Calculated properties

* clean m-HfO₂(001), C atom (bonded to 3 F and C; C-F 1.33 to 1.36 Å, C-C 1.51 Å) of intact adsorbed hexafluoroacetylacetone (enol), adsorbate coverage of 0.95 per nm²: r²SCAN+rVV10 (remark: the surface is metastable, as it has a lower form; at best metastable, as a reacted form is lower; a bond of the surface opens) height relative to the topmost heavy atom of the surface before adsorption 2.5 angstrom
* bare, unpassivated (0001) surface of the α polymorph of Al₂O₃, F atom (bonded to Al of the surface; F-surface Al 1.66 Å) of the adsorbed product of the step WF5* → WF4* + F* (earlier: WF6 dissociates at its bond to F), adsorbate coverage of 0.73 per nm²: r²SCAN+rVV10 (remark: the product may have lower forms) height relative to the topmost heavy atom of the surface before adsorption 2.2 angstrom